DFT results

When Sm3SnN in Pm-3m is calculated with r2SCAN, the bulk modulus is 90 GPa. When CuGeSi3Zr2 in Cmcm is calculated with r2SCAN, the shear modulus is 93 GPa and the Young's modulus is 227 GPa. We ran r2SCAN on the (010) surface of SrWN3 in P1 (remark: may be polar) and found that its surface energy is 1.2 J/m2. We ran r2SCAN on AlCrCu in P4/nmm and found that its shear modulus is 84 GPa and its Young's modulus is 201 GPa. We ran r2SCAN on the (11-23) surface of CdIn4As4S in R3m and found that its surface energy is 0.7 J/m2. When the (112) surface of Pd4S in P-421c is calculated with r2SCAN (remark: on the Pd side of (112), next to Pd), the barrier to splitting adsorbed H2O in r2SCAN is 1.01 eV, the barrier to splitting gaseous H2O in r2SCAN is 0.50 eV, the energy of H2O's fragments side by side in r2SCAN is -0.14 eV and the transition-state energy for splitting H2O in r2SCAN is 0.504 eV. When SbSe2Te in P1 is calculated with HSE06, the calculated least direct gap is 0.91 eV and the calculated band gap with spin-orbit coupling is 0.59 eV. When Mn2Rh in Cmcm is calculated with r2SCAN+rVV10, the largest atomic moment is 3.74 μB, the magnetisation is 0.00 T, the size of the spin polarisation at Fermi level is 0.00 % and the lead of parallel spins over the best other order is -303 meV per magnetic atom. When Ti4NbC4 in C2/m is calculated with r2SCAN, the bulk modulus is 217 GPa. We ran r2SCAN on the HfIrZr (331) surface in Fmmm and found that its work function is 3.7 eV. We ran r2SCAN+rVV10, against HSE06's band edges on a germanium-on-tellurium substitution in ordered Cd0.875Zn0.125Te in F-43m and found that its defect's donor level, below the conduction-band bottom is 1.47 eV. We ran RPBE on Pd5Te in C2/m (remark: +1.44 eV on another face) and found that its adsorption energy of O by RPBE is 1.696 eV. We ran r2SCAN on the Al2MoZn (101) surface in I4/mmm and found that its work function is 4.6 eV. We ran r2SCAN+rVV10 on Ba2RhZn in P6_3/mmc and found that its bulk modulus is 20 GPa. When Na2S2Zn in Ibam is calculated with the study of doping limits (r2SCAN, against HSE06's band edges), the n-type doping limit below the conduction-band bottom is 0.75 eV, the p-type doping limit above the valence-band top is 0.27 eV and the higher doping limit is 0.75 eV. We ran r2SCAN+rVV10 on Hf2MoO6 in P2_1/c (no spin) and found that its volume is 12 Å³/atom. When PbTe3 in P21/m is calculated with optB86b-vdW, the net moment is 0.0 μB/atom. We ran revTPSS on B3Rh7 in P6_3mc and found that its energy of formation is -0.3 eV/atom. We ran r2SCAN+U on CaO10V4 in Pmm2 and found that its largest atomic moment is 0.69 μB, its magnetisation is 0.00 T and its lead of parallel spins over the best other order is -23 meV per magnetic atom. When LiAg3 in Pm-3m is calculated with r2SCAN, the density is 8.30 g/cm³, the energy above competing phases is 6 meV/atom, the cohesive energy is 2.66 eV/atom and the states at Fermi level is 0.28 per eV per atom. We ran PBEsol on Bi3Te4 in R-3m and found that its net moment is 0.0 μB/atom. When Ag16Ta15WO48 in R-3 is calculated with r2SCAN, the net moment is 0.0 μB/atom. We ran r2SCAN+rVV10 on HfZn in Pm-3m and found that its shear modulus is 57 GPa and its Young's modulus is 150 GPa. When Ba4HPd4Si4 in R3 (no spin) is calculated with r2SCAN, the calculated band gap is 0.0 eV. We ran r2SCAN+D4 on Se2Ta3Te4 in C2/m and found that its energy of formation is -0.6 eV/atom. When a neutral Se vacancy in chalcopyrite AgAlSe2 in I-42d is calculated with HSE06, the change of the net moment by a vacancy is 0.00 μB. We ran r2SCAN on Cr3S4-type FeTi2S4 in C2/m and found that its volume is 17 Å³/atom. We ran the study of doping limits (r2SCAN, against HSE06's band edges) on CuCd2InS4 in I-42m and found that its n-type doping limit below the conduction-band bottom is -0.06 eV and its p-type doping limit above the valence-band top is 0.57 eV. We ran r2SCAN on Na4Hf2Si3O12 in R-3c and found that its volume is 13 Å³/atom. We ran r2SCANh on Mg7CdZn16S24 in Pm and found that its net moment is 0.0 μB/atom. We ran r2SCAN on BaS4SiSr in P2_1/m and found that its energy of formation is -1.9 eV/atom. When the Fe5Ni3 (112) surface in P4/mmm is calculated with r2SCAN, the adsorption energy of whole H2O in r2SCAN is -0.60 eV.